First-principles data

| compound | case | method | remark | shortest distance from the molecule's Hf to an inhibitor's H [Å] | height of the precursor's Hf above the undisturbed layer's top heavy atom [Å] | net Bader charge of the adsorbed molecule [e] |
|---|---|---|---|---|---|---|
| amorphous HfO2 with 6.7 OH/nm² | tetrakis(tert-butoxo)hafnium adsorbed on a full inhibitor layer of trimethoxy(propyl)silane (bound by Si(nPr)(OMe)3 + H* → SiC5H13O2* + CH4O; 2.5 per nm²), 1.19 nm² cell | r2SCAN+rVV10 | crowded by its periodic images; one patch of a glass that a learned potential made | 3.27 | 2.9 | 0.00 |
| clean molybdenum (110) surface | tetrakis(dimethylamido)hafnium adsorbed on a full inhibitor layer of pyridine (bound by pyridine → C5H4N* + ½ H2; 4.6 per nm²), less one molecule per cell,, 1.54 nm² cell | r2SCAN+rVV10 | - | 3.19 | 3.7 | 0.01 |
| clean ruthenium (0001) surface | tetrakis(dimethylamido)hafnium adsorbed on a full inhibitor layer of 1-hexyne (bound by BuCCH → C6H9* + ½ H2; 6.3 per nm²), less one molecule per cell,, 1.57 nm² cell | r2SCAN+rVV10 | - | 2.92 | 3.7 | 0.02 |
| amorphous SiO2 with 4.1 OH/nm² | tetrakis(dimethylamido)hafnium adsorbed on a full inhibitor layer of (3-aminopropyl)triethoxysilane (bound by APTES + H* → SiC7H18NO2* + C2H6O; 1.4 per nm²), 1.45 nm² cell | r2SCAN+rVV10 | one patch of a glass that a learned potential made; the slab has a lower form | 3.36 | 1.5 | 0.03 |
| clean platinum (111) surface | HfCl4 adsorbed on a full inhibitor layer of butanethiol (bound by BuSH → C4H9S* + ½ H2; 5.4 per nm²), less one molecule per cell,, 1.67 nm² cell | r2SCAN+rVV10 | - | 2.87 | 2.2 | 0.01 |
| bare NiAl(110) surface | tetrakis(dimethylamido)hafnium adsorbed on a full inhibitor layer of aniline (bound by aniline → C6H6N* + ½ H2; 4.3 per nm²), less one molecule per cell,, 0.92 nm² cell | r2SCAN+rVV10 | crowded by its periodic images | 3.15 | 2.4 | 0.01 |
| clean tungsten (110) surface | tetrakis(dimethylamido)hafnium adsorbed on a full inhibitor layer of butanoic acid (bound by nPrCOOH → C4H7O* + O* + ½ H2; 4.0 per nm²), 1.48 nm² cell | r2SCAN+rVV10 | - | 3.35 | 1.4 | 0.03 |
| model native oxide of Cu: Cu2O(100), bridging OH coverage 5.6 per nm² | HfCl4 adsorbed on a full inhibitor layer of butanethiol (bound by BuSH + OH* → C4H9S* + H2O; 5.6 per nm²), 1.43 nm² cell | r2SCAN+rVV10 | - | 3.01 | 3.4 | 0.00 |
| clean copper (111) surface | HfCl4 adsorbed on a full inhibitor layer of ethanethiol (bound by EtSH → C2H5S* + ½ H2; 6.1 per nm²), 1.48 nm² cell | r2SCAN+rVV10 | - | 2.91 | 3.7 | -0.01 |